When an O atom (bonded to 2 In, 1 Ga and 1 Zn; 3.63 Å from the defect) at interstitial H (charge -1; as H on metal; nearest metals In at 1.8 Å, In at 2.8 Å, Ga at 3.0 Å, Zn at 3.2 Å and In at 3.3 Å) in amorphous InGaZnO4 of low density (5.24 g/cm³) is calculated with LAK on r2SCAN geometries (remark: such values missed their lab check; a learned potential made the glass; usually not the lowest form at this charge; includes a lasting rearrangement of the glass), the ¹⁷O quadrupole coupling C_Q (eQV_zz/h) is -1.56 MHz.

We ran r2SCAN meta-GGA on an O atom (bonded to 1 Ga and 2 Zn; 3.83 Å from the defect) at interstitial H (charge -1; as a hydroxyl; nearest metals Ga at 2.4 Å, Zn at 2.4 Å, Ga at 2.7 Å, Ga at 2.9 Å and Ga at 2.9 Å) in amorphous Ga-Zn oxide (Ga:Zn = 2:1) (remark: such values missed their lab check; a learned potential made the glass; metals trap two of the electrons, and in HSE06 such forms are almost never as stable as charge +1; includes a lasting rearrangement of the glass) and found that its ¹⁷O quadrupole coupling C_Q (eQV_zz/h) is -4.37 MHz and its EFG asymmetry parameter η is 0.89.

We ran r2SCAN meta-GGA on an O atom (bonded to 1 Ga and 2 Zn; 3.28 Å from the defect) at an O vacancy (charge +2; the missing O was bonded to 1 In and 2 Zn; nearest metals Zn at 2.2 Å, In at 2.6 Å, Zn at 2.9 Å, Zn at 3.2 Å and In at 3.2 Å) in amorphous mixed oxide of indium, gallium and zinc in the atomic proportions 3:1:2 (remark: such values missed their lab check; a learned potential made the glass) and found that its ¹⁷O quadrupole coupling C_Q (eQV_zz/h) is -4.90 MHz and its EFG asymmetry parameter η is 0.82.

When an O atom (bonded to 2 In and 1 Zn; 1.67 Å from the defect) at interstitial H (charge -1; as a hydroxyl; nearest metals Zn at 2.5 Å, Zn at 2.5 Å, Zn at 2.6 Å, In at 2.6 Å and In at 2.6 Å) in non-crystalline In-Zn oxide of metal composition In:Zn = 1:1 is calculated with LAK on r2SCAN geometries (remark: such values missed their lab check; a learned potential made the glass; metals trap two of the electrons, and in HSE06 such forms are almost never as stable as charge +1), the ¹⁷O quadrupole coupling C_Q (eQV_zz/h) is 3.68 MHz.

When an O atom (bonded to 3 In; 3.39 Å from the defect) at an O vacancy (charge +2; the missing O was bonded to 4 In; nearest metals In at 2.1 Å, In at 2.4 Å, In at 2.6 Å, In at 2.6 Å and Zn at 3.4 Å) in amorphous mixed oxide of indium, gallium and zinc in the atomic proportions 10:1:1 is calculated with r2SCAN meta-GGA (remark: such values missed their lab check; a learned potential made the glass), the ¹⁷O quadrupole coupling C_Q (eQV_zz/h) is 4.48 MHz and the EFG asymmetry parameter η is 0.43.

When an O atom (bonded to 3 Ga; 3.78 Å from the defect) at an O vacancy holding one H (charge +1; as H on metal; the missing O was bonded to 3 Ga; nearest metals Ga at 1.8 Å, Ga at 2.0 Å, Ga at 2.9 Å, Ga at 3.0 Å and Ga at 3.4 Å) in Ga2O3 with an amorphous structure is calculated with r2SCAN meta-GGA (remark: such values missed their lab check; a learned potential made the glass), the ¹⁷O quadrupole coupling C_Q (eQV_zz/h) is 4.47 MHz and the EFG asymmetry parameter η is 0.77.

We ran LAK on r2SCAN geometries on an O atom (bonded to 1 In and 2 Ga; 3.90 Å from the defect) at interstitial H (charge -1; as a hydroxyl; nearest metals Ga at 2.4 Å, Zn at 2.5 Å, Zn at 2.5 Å, Zn at 2.7 Å and Ga at 2.7 Å) in amorphous In-Ga-Zn oxide (In:Ga:Zn = 1:3:2) (remark: such values missed their lab check; a learned potential made the glass; metals trap two of the electrons, and in HSE06 such forms are almost never as stable as charge +1; includes a lasting rearrangement of the glass) and found that its ¹⁷O quadrupole coupling C_Q (eQV_zz/h) is 5.39 MHz.

We ran r2SCAN meta-GGA on an O atom (bonded to 4 In; 3.76 Å from the defect) at interstitial H (charge -1; as a hydroxyl; nearest metals In at 2.2 Å, In at 2.4 Å, In at 2.5 Å, In at 3.0 Å and In at 3.4 Å) in amorphous In2O3 (remark: such values missed their lab check; a learned potential made the glass; it may ionize in a larger cell; metals trap two of the electrons, and in HSE06 such forms are almost never as stable as charge +1; the sign means little, as η is near 1) and found that its ¹⁷O quadrupole coupling C_Q (eQV_zz/h) is 2.36 MHz and its EFG asymmetry parameter η is 0.99.

We ran HSE06 on r2SCAN geometries on an O atom (bonded to 3 In; 3.98 Å from the defect) at interstitial H (charge +1; as a hydroxyl; nearest metals In at 2.6 Å, Ga at 2.6 Å, In at 2.7 Å, Ga at 2.8 Å and In at 2.8 Å) in amorphous mixed oxide of indium, gallium and zinc in the atomic proportions 2:1:1 (remark: such values missed their lab check; a learned potential made the glass) and found that its ¹⁷O quadrupole coupling C_Q (eQV_zz/h) is -2.97 MHz.

When an O atom (bonded to 2 Ga and 1 Zn; to 1 In, 2 Ga and 1 Zn without the defect; 3.60 Å from the defect) at interstitial H (charge +1; as a hydroxyl; nearest metals Ga at 2.3 Å, Zn at 2.5 Å, In at 2.6 Å, In at 2.9 Å and Ga at 2.9 Å) in amorphous mixed oxide of indium, gallium and zinc in the atomic proportions 1:3:6 is calculated with LAK on r2SCAN geometries (remark: such values missed their lab check; a learned potential made the glass), the ¹⁷O quadrupole coupling C_Q (eQV_zz/h) is 4.05 MHz.

When an O atom (bonded to 2 In and 1 Ga; 3.33 Å from the defect) (the lower in coupling of 2 such) at an O vacancy holding two H (charge +2; as one H on metal and a hydroxyl; the missing O was bonded to 3 In and 1 Ga; nearest metals In at 2.1 Å, Ga at 2.1 Å, In at 2.4 Å, In at 2.6 Å and In at 3.3 Å) in non-crystalline In-Ga oxide of metal composition In:Ga = 2:1 is calculated with LAK on r2SCAN geometries (remark: such values missed their lab check; a learned potential made the glass), the ¹⁷O quadrupole coupling C_Q (eQV_zz/h) is 2.72 MHz.

When an O atom (bonded to 3 In and 1 Ga; 3.85 Å from the defect) at interstitial H (charge -1; as H on metal; nearest metals Ga at 1.5 Å, Ga at 3.0 Å, In at 3.0 Å, Ga at 3.1 Å and Ga at 3.2 Å) in non-crystalline In-Ga oxide of metal composition In:Ga = 3:1 is calculated with HSE06 on r2SCAN geometries (remark: such values missed their lab check; a learned potential made the glass; usually not the lowest form at this charge), the ¹⁷O quadrupole coupling C_Q (eQV_zz/h) is -2.04 MHz.

When an O atom (bonded to 2 In and 2 Zn at 1.91 to 2.20 Å) in amorphous mixed oxide of indium, gallium and zinc in the atomic proportions 1:1:2 (pristine structure from quench run 3) is calculated with r2SCAN with semicore states (remark: such values missed their lab check; a learned potential made the glass; the sign means little, as η is near 1), the ¹⁷O quadrupole coupling C_Q (eQV_zz/h) is -1.80 MHz.

When an O atom (bonded to 3 Ga and 1 Zn at 1.81 to 2.32 Å) in non-crystalline Ga-Zn oxide of metal composition Ga:Zn = 1:1 (pristine structure from quench run 1) is calculated with LAK on r2SCAN geometries (remark: such values missed their lab check; a learned potential made the glass), the ¹⁷O quadrupole coupling C_Q (eQV_zz/h) is -2.98 MHz.

We ran r2SCAN meta-GGA on an O atom (bonded to 2 In and 1 Ga; 3.92 Å from the defect) at an O vacancy holding one H (charge +1; as H on metal; the missing O was bonded to 1 In and 2 Ga; nearest metals Ga at 1.7 Å, Ga at 1.9 Å, In at 2.2 Å, Ga at 3.4 Å and In at 3.4 Å) in amorphous mixed oxide of indium, gallium and zinc in the atomic proportions 1:4:1 (remark: such values missed their lab check; a learned potential made the glass) and found that its ¹⁷O quadrupole coupling C_Q (eQV_zz/h) is 4.48 MHz and its EFG asymmetry parameter η is 0.76.

When an O atom (neighbours In at 2.10 Å (which has 6 O), In at 2.15 Å (5 O), In at 2.27 Å (6 O), In at 2.28 Å (5 O); 2.4 Å from the defect) at interstitial H (charge -1; as H on metal; nearest metals In at 1.8 Å, In at 2.0 Å, Ga at 2.1 Å, In at 2.6 Å and In at 3.5 Å) in amorphous mixed oxide of indium, gallium and zinc in the atomic proportions 4:2:3 is calculated with HSE06 on r2SCAN geometries (remark: such values missed their lab check; a learned potential made the glass; usually not the lowest form at this charge), the ¹⁷O quadrupole coupling C_Q (eQV_zz/h) is -1.36 MHz and the EFG asymmetry parameter η is 0.89.

When an O atom (bonded to 1 In, 1 Ga and 2 Zn; 2.78 Å from the defect) at an O vacancy holding one H (charge -1; as H on metal; the missing O was bonded to 3 Ga; nearest metals Ga at 1.4 Å, Zn at 2.0 Å, Ga at 2.3 Å, Zn at 3.0 Å and Ga at 3.2 Å) in amorphous In-Ga-Zn oxide (In:Ga:Zn = 1:2:1) is calculated with HSE06 on r2SCAN geometries (remark: such values missed their lab check; a learned potential made the glass; metals trap two of the electrons, and in HSE06 such forms are almost never as stable as charge +1), the ¹⁷O quadrupole coupling C_Q (eQV_zz/h) is -3.29 MHz.

We ran HSE06 on r2SCAN geometries on an O atom (bonded to 3 In and 1 Zn; 2.80 Å from the defect) at an O vacancy holding two H (charge +2; as one H on metal and a hydroxyl; the missing O was bonded to 3 In; nearest metals In at 1.8 Å, In at 2.5 Å, In at 2.7 Å, Zn at 3.3 Å and In at 3.5 Å) in amorphous mixed oxide of indium, gallium and zinc in the atomic proportions 3:1:1 (remark: such values missed their lab check; a learned potential made the glass) and found that its ¹⁷O quadrupole coupling C_Q (eQV_zz/h) is 2.65 MHz.

When an O atom (neighbours In at 2.02 Å (which has 5 O), In at 2.09 Å (5 O), In at 2.10 Å (3 O); 2.88 Å from the defect) at an O vacancy (charge 0; the missing O was bonded to 1 In and 2 Zn; nearest metals In at 1.7 Å, Zn at 1.7 Å, Zn at 2.6 Å, In at 3.5 Å and In at 3.6 Å) in amorphous In-Zn oxide (In:Zn = 5:1) is calculated with LAK on r2SCAN geometries (remark: such values missed their lab check; a learned potential made the glass), the ¹⁷O quadrupole coupling C_Q (eQV_zz/h) is 4.93 MHz and the EFG asymmetry parameter η is 0.40.

We ran r2SCAN meta-GGA on an O atom (bonded to 4 In; 3.24 Å from the defect) at an O vacancy holding one H (charge -1; as H on metal; the missing O was bonded to 3 In; nearest metals In at 2.0 Å, In at 2.0 Å, In at 2.2 Å, In at 3.3 Å and In at 3.8 Å) in amorphous In-Zn oxide (In:Zn = 2:1) (remark: such values missed their lab check; a learned potential made the glass; the structure isn't a minimum in HSE06; it may ionize in a larger cell; metals trap two of the electrons, and in HSE06 such forms are almost never as stable as charge +1; includes a lasting rearrangement of the glass) and found that its ¹⁷O quadrupole coupling C_Q (eQV_zz/h) is 2.30 MHz and its EFG asymmetry parameter η is 0.73.

We ran r2SCAN meta-GGA on an O atom (bonded to 3 Ga; to 2 In and 2 Ga without the defect; 2.80 Å from the defect) at interstitial H (charge -1; as a hydroxyl; nearest metals Ga at 2.5 Å, In at 2.6 Å, Ga at 2.7 Å, In at 2.7 Å and In at 3.5 Å) in non-crystalline In-Ga oxide of metal composition In:Ga = 1:2 (remark: such values missed their lab check; a learned potential made the glass; metals trap two of the electrons, and in HSE06 such forms are almost never as stable as charge +1; includes a lasting rearrangement of the glass) and found that its ¹⁷O quadrupole coupling C_Q (eQV_zz/h) is 4.93 MHz and its EFG asymmetry parameter η is 0.31.

We ran r2SCAN meta-GGA on an O atom (bonded to 2 In, 1 Ga and 1 Zn; 2.80 Å from the defect) at an O vacancy (charge +2; the missing O was bonded to 1 In and 2 Ga; nearest metals Ga at 2.6 Å, In at 2.7 Å, Ga at 2.8 Å, Zn at 3.3 Å and Ga at 3.3 Å) in amorphous In-Ga-Zn oxide (In:Ga:Zn = 2:1:2) (remark: such values missed their lab check; a learned potential made the glass) and found that its ¹⁷O quadrupole coupling C_Q (eQV_zz/h) is -2.47 MHz and its EFG asymmetry parameter η is 0.64.

We ran r2SCAN meta-GGA on an O atom (bonded to 3 In and 1 Zn; 3.97 Å from the defect) at an O vacancy holding two H (charge +2; as one H on metal and a hydroxyl; the missing O was bonded to 2 In, 1 Ga and 1 Zn; nearest metals In at 1.6 Å, Ga at 2.4 Å, In at 2.5 Å, Zn at 2.8 Å and In at 3.7 Å) in amorphous In-Ga-Zn oxide (In:Ga:Zn = 4:1:1) (remark: such values missed their lab check; a learned potential made the glass; the sign means little, as η is near 1) and found that its ¹⁷O quadrupole coupling C_Q (eQV_zz/h) is 3.11 MHz and its EFG asymmetry parameter η is 0.94.

We ran r2SCAN meta-GGA on an O atom (neighbours Ga at 1.82 Å (which has 4 O), Ga at 1.83 Å (4 O), Zn at 2.11 Å (5 O); 2.65 Å from the defect) at an O vacancy (charge +2; the missing O was bonded to 3 Ga; nearest metals Ga at 2.3 Å, Ga at 2.3 Å, Ga at 2.6 Å, Ga at 2.8 Å and Ga at 3.5 Å) in non-crystalline Ga-Zn oxide of metal composition Ga:Zn = 5:1 (remark: such values missed their lab check; a learned potential made the glass) and found that its ¹⁷O quadrupole coupling C_Q (eQV_zz/h) is 5.35 MHz and its EFG asymmetry parameter η is 0.65.

When an O atom (bonded to 1 Ga and 3 Zn at 1.84 to 2.12 Å) in non-crystalline Ga-Zn oxide of metal composition Ga:Zn = 1:2 (pristine structure from quench run 2) is calculated with LAK on r2SCAN geometries (remark: such values missed their lab check; a learned potential made the glass), the ¹⁷O quadrupole coupling C_Q (eQV_zz/h) is -4.13 MHz.

When an O atom (bonded to 3 In and 1 Ga; 3.51 Å from the defect) at interstitial H (charge +1; as a hydroxyl; nearest metals Ga at 2.4 Å, In at 2.7 Å, Ga at 2.8 Å, In at 2.9 Å and In at 3.1 Å) in amorphous In-Ga oxide (In:Ga = 1:1) is calculated with LAK on r2SCAN geometries (remark: such values missed their lab check; a learned potential made the glass; includes a lasting rearrangement of the glass), the ¹⁷O quadrupole coupling C_Q (eQV_zz/h) is 3.54 MHz.